Simulation summary

## Li2H6PtO6 (space group P-3, trigonal)
r²SCAN+D3(BJ) results
calculated minimum direct energy gap: 3.030 eV

## TlInTiF6 (space group Cm, monoclinic), (010) surface plane, film thickness 6.0 Å
r2SCAN meta-GGA results
calculated minimum direct energy gap: 2.805 eV

## InAl2NAs2 (space group P3m1, trigonal), (11-20) surface plane, film thickness 7.7 Å
HSE06 hybrid DFT results
calculated minimum direct energy gap: 1.662 eV

## Ga2SiS (space group I-42d, tetragonal), (110) surface plane, film thickness 11.7 Å
BEEF-vdW results
calculated minimum direct energy gap: 1.163 eV